At the a mean-field microkinetic model on RPBE//rev-vdW-DF2 (worse than guessing on published processes) level, thermal ALD of Mo on Mo(110) from Mo(CH2CHCHCH2)3, then NH3, then H2 (doses: 10 Pa for 2 s then 100 Pa for 10 s then 100 Pa for 10 s, with 5 s purges) (remark: this model missed its lab check; the precursor already loosens a ligand as it lands; the model has no sink for the precursor's carbon, so any that stays limits growth; no growth of Mo, with solid Mo2C favoured; that may be false, as this functional puts deposition too far uphill) shows a net Mo GPC at 100 °C of 0.00 atoms/nm².